Crystal, Symmetry, System, Functional, Remark, Result
tetragonal BaEuFe2O5, P4/mmm, "neutral missing Fe atom (VFe), 36-atom host supercell", HISS, not the ground state, total magnetization of the cell 54 Bohr magnetons; largest atomic spin magnetic moment 5.964 Bohr magnetons
Na5Co2S4Br, I4mm, "neutral Co vacancy, 36-atom cell, from the pure elements", r2SCAN meta-GGA, doubtful, defect formation energy 2.1 eV
(0001) rhombohedral Ni3Au2In2 surface, R-3m, 20.0 Å thin film, WC, -, density of states within about 0.2 eV of the Fermi energy 0.556 states/eV per atom
La2CoNiN, P4/mmm, -, DFT (PBEsol), -, mean atomic volume 18 Å³/atom